{"formula": "V2Ir3Mg", "sg": "P4/mmm", "xc": "LAK", "volume [Å³ per atom]": 14.4}
{"formula": "cubic VPtGa", "sg": "F-43m, no. 216", "xc": "DFT (r2SCAN)", "volume [Å³ per atom]": 16.7}